Ag2CdSiTe3S (Cm, #8); DFT-r2SCAN; calculated Kane energy E_P of the lowest direct interband transition: 1.63 eV
YInO3 (P6_3cm, #185); r²SCAN+rVV10; calculated Kane energy E_P of the lowest direct interband transition: 2.80 eV
AgPS (Pnma, #62); DFT-r2SCAN; calculated Kane energy E_P of the lowest direct interband transition: 0.00 eV
Ca3SbBO3 (P63/mmc), gap: G0W0, wavelength: 589, thickness: 500; DFT-r2SCAN; calculated Kane energy E_P of the lowest direct interband transition: 1.86 eV
La3YO6 (R-3, #148); DFT-r2SCAN; calculated Kane energy E_P of the lowest direct interband transition: 0.04 eV
AgFe2Mo3O12 (P-1, #2), gap: HSE06, wavelength: 589, thickness: 30; r²SCAN+U; calculated Kane energy E_P of the lowest direct interband transition: 0.00 eV
spinel ZnIn2O4 (Fd-3m, #227); DFT-r2SCAN; calculated Kane energy E_P of the lowest direct interband transition: 0.00 eV
SiPN3 (P2_1, #4); DFT-r2SCAN; calculated Kane energy E_P of the lowest direct interband transition: 0.60 eV
Cs2LiTaTe4 (Fddd, #70); r²SCAN+rVV10; calculated Kane energy E_P of the lowest direct interband transition: 0.19 eV
chalcopyrite CuBS2; DFT-r2SCAN; calculated Kane energy E_P of the lowest direct interband transition: 0.00 eV
SbTeI (C2/m, #12); DFT-r2SCAN; calculated Kane energy E_P of the lowest direct interband transition: 1.23 eV
Cu2MgSiSe3S (Cm, #8); DFT-r2SCAN; calculated Kane energy E_P of the lowest direct interband transition: 2.59 eV
CuHgInTe3 (Cm, #8); DFT-r2SCAN; calculated Kane energy E_P of the lowest direct interband transition: 2.24 eV
jeppeite (K2Ti6O13), gap: HSE06, wavelength: 589, thickness: 500; DFT-r2SCAN; calculated Kane energy E_P of the lowest direct interband transition: 0.05 eV
Sr2ZnSbP (Cmc21); r²SCAN+rVV10; calculated Kane energy E_P of the lowest direct interband transition: 0.03 eV
K2AgIrBr6 (P-3m1, #164); r²SCAN+rVV10; calculated Kane energy E_P of the lowest direct interband transition: 0.00 eV
NiSnO3 (R-3, #148); r²SCAN+U; calculated Kane energy E_P of the lowest direct interband transition: 0.00 eV; calculated absorption onset relative to the band gap: 0.63 eV; optical anisotropy Δn (589 nm): 0.019; refractive index n (λ = 589 nm): 2.17
AsSe2 (C2, #5); DFT-r2SCAN; calculated Kane energy E_P of the lowest direct interband transition: 0.54 eV
Zn2WO4 (Imm2, #44), gap: G0W0, wavelength: 248, thickness: 500; DFT-r2SCAN; calculated Kane energy E_P of the lowest direct interband transition: 0.00 eV
Ag2CdSiTe4 (I-42m, #121); DFT-r2SCAN; calculated Kane energy E_P of the lowest direct interband transition: 3.92 eV
MgAl2GeN4 (Pmn2_1, #31), gap: HSE06, wavelength: 589, thickness: 500; DFT-r2SCAN; calculated Kane energy E_P of the lowest direct interband transition: 4.19 eV
RbInTe2 (I4/mcm); DFT-r2SCAN; calculated Kane energy E_P of the lowest direct interband transition: 0.00 eV
pseudobrookite-type Ga2TiO5; r²SCAN+rVV10; calculated Kane energy E_P of the lowest direct interband transition: 0.00 eV
Cu2AlBSe4 (I-4, #82), gap: HSE06, wavelength: 800, thickness: 500; DFT-r2SCAN; calculated Kane energy E_P of the lowest direct interband transition: 2.35 eV
hexagonal Li2O2 (P6_3/mmc, #194), gap: HSE06, wavelength: 589, thickness: 500; DFT-r2SCAN; calculated Kane energy E_P of the lowest direct interband transition: 0.54 eV
beta′-As2Te3; r²SCAN+D4; calculated Kane energy E_P of the lowest direct interband transition: 0.36 eV
Ba3Si2As4 (C2/c, #15); DFT-r2SCAN; calculated Kane energy E_P of the lowest direct interband transition: 0.00 eV
ZnCo3Fe8O16 (P1, #1); r²SCAN+U; calculated Kane energy E_P of the lowest direct interband transition: 0.00 eV; calculated absorption onset relative to the band gap: 0.45 eV; optical anisotropy Δn (589 nm): 0.177; refractive index n (λ = 589 nm): 2.77
CdGeO3 (C2/c); DFT-r2SCAN; calculated Kane energy E_P of the lowest direct interband transition: 0.00 eV
B1 MgS, gap: G0W0, wavelength: 589, thickness: 500; DFT-r2SCAN; calculated Kane energy E_P of the lowest direct interband transition: 15.59 eV
La3GaSe6 (Cmc2_1, #36); DFT-r2SCAN; calculated Kane energy E_P of the lowest direct interband transition: 0.04 eV
ZnMnO3 (R-3, #148); DFT-r2SCAN; calculated Kane energy E_P of the lowest direct interband transition: 0.18 eV